Crystal & System & Theory & Result \\
\hline
cation-deficient rocksalt ZnO with 8.33% Y and 4.17% compensating vacancies on the cation sublattice & stress-free, one quasi-random Zn42Y4O48 cell & r2SCAN+rVV10 & effective coordination number around Zn 5.8; average length of bonds to Zn 2.126 Å; effective coordination number around Y 5.7; average length of bonds to Y 2.236 Å; effective coordination number around O 5.6; average length of bonds to O 2.134 Å \\
rock salt ZnO with S on 8.33% of the anion sites & stress-free, Zn48O44S4 cell & r2SCAN+rVV10 & effective coordination number around Zn 5.6; average length of bonds to Zn 2.140 Å; effective coordination number around O 5.7; average length of bonds to O 2.130 Å; effective coordination number around S 5.9; average length of bonds to S 2.357 Å \\
wurtzite Zn0.67Mg0.33O with Sr on 16.7% of the cation sites & stress-free, one quasi-random Zn24Mg16Sr8O48 cell & r2SCAN+rVV10 & effective coordination number around Zn 4.0; average length of bonds to Zn 1.986 Å; effective coordination number around Mg 4.0; average length of bonds to Mg 1.988 Å; effective coordination number around Sr 4.2; average length of bonds to Sr 2.353 Å \\